DFT (PBEsol) predicts that the barium tantalum niobium oxide Ba2TaNbO7 (Cm) has a hole effective mass (harmonic mean over directions) of 2.514 m_e, a shear modulus (VRH average) of 15.53 GPa, a Young's modulus (Voigt–Reuss–Hill average) of 42.56 GPa, a highest Γ-point phonon frequency of the simulation cell of 897.1 cm^-1, a Hill-averaged Poisson ratio of 0.370 and a longitudinal wave velocity of the polycrystalline aggregate of 3.889 km s⁻¹.

r2SCAN meta-GGA gives Mg5S2SeTe2 (R3m) a hole effective mass (harmonic mean over directions) of 0.542 m_e.

DFT-LDA gives MgZnBe2Se4 (I-4) a hole effective mass (harmonic mean over directions) of 0.365 m_e, a shear modulus (VRH average) of 33.96 GPa, a Young's modulus (Voigt–Reuss–Hill average) of 87.85 GPa, a highest Γ-point phonon frequency of the simulation cell of 527.9 cm^-1, an energy of mixing ΔE_mix (reference states: MgBeSe2 and ZnBeSe2, both in space group I-42d) of 7.321 meV per atom and a Hill-averaged Poisson ratio of 0.294.

rVV10 gives Sc2S2BrI (Pmm2) a hole effective mass (harmonic mean over directions) of 0.454 m_e, a shear modulus (VRH average) of 19.97 GPa, a Young's modulus (Voigt–Reuss–Hill average) of 48.47 GPa and a Hill-averaged Poisson ratio of 0.214.